First-principles data

compound, system, method, remark, energy barrier from the adsorbed reactants to the transition state [eV], energy of the transition state with respect to the infinitely separated reactants [eV], energy barrier for the reverse reaction [eV]
α-SiO2 (quartz) (10-10) with 7.6 vicinal Si–OH per nm², "etch step (*O)3SiF + HCl(g) → (*O)2SiClF + *OH (HCl breaking the Si-O back bond), 1.31 nm² surface cell", rev-vdW-DF2//r²SCAN+rVV10, r2SCAN+rVV10 missed its lab check on barriers, 2.03, 1.54, 1.33